- triclinic SbI3Br2Cl6 (P-1): r2SCAN+D4 volume per atom 34 Å³/atom
- Be6HgH12 (R-3): r2SCAN volume per atom 10 Å³/atom